Task: estimate the PET-MAD-S 1.6 (machine-learned potential) result for Zn$_{2}$Cd$_{3}$Se$_{4}$Te in Cm, #8 (at 4 GPa).
Answer: lowest Γ-point phonon frequency excluding acoustic modes (imaginary reported as negative) 31.88 cm-1